## Y2InGa2N5 (yttrium indium gallium nitride) in I4mm, lattice parameters set to Sc2InGa2N5 values
DFT-r2SCAN results
calculated band gap: 0.73 eV

## CF2OS in P2_1/c, (010) biaxial strain, ε = -2.25%
r2SCAN+D3(BJ) results
calculated band gap: 3.61 eV

## hexagonal SrNiO3 in P63/mmc
r2SCAN+rVV10 results
calculated band gap: 1.65 eV

## Ba2CdAs2 (barium cadmium arsenide) in Ibam, sheared by +4.5% between the [001] and [010] axes
DFT-HSE06 results
calculated band gap: 1.28 eV

## W5AlN6 (tungsten aluminum nitride) in P3m1
DFT-HSE06 results
calculated band gap: 0.00 eV

## ScInPo2 in P-3m1
SCAN results
calculated band gap: 0.00 eV

## Ba-Li-In compound Ba2Li6In in P-3m1, under uniaxial strain of +3% in the [0001] direction
DFT-HSE06 results
calculated band gap: 0.00 eV

## LiRbH2Br2Cl2 in C2, under uniaxial strain of -2.4% in the [010] direction
HSEsol results
calculated band gap: 5.55 eV

## PbGe3SSe3 in Cm, under uniaxial strain of -0.75% in the [010] direction
HISS results
calculated band gap: 0.74 eV

## Al6Si5 (aluminum silicide) in R-3c
TPSSh results
calculated band gap: 1.04 eV

## NbSeSH in R3m, under uniaxial strain of -4.5% in the [11-20] direction
TM results
calculated band gap: 1.51 eV

## SrCu3InTe4 (strontium copper indium telluride) in Ama2
TASK results
calculated band gap: 1.27 eV

## C16H28N2S2Zn in C2
DSH results
calculated band gap: 4.72 eV

## FeSbTe in P2_1/c
DFT-HSE06 results
calculated band gap: 0.81 eV

## Mg-Pd-Au compound MgPd4Au4 in I4/mmm
AM05 results
calculated band gap: 0.00 eV

## HgZn4SeTe4 in P1
MGGAC results
calculated band gap: 2.03 eV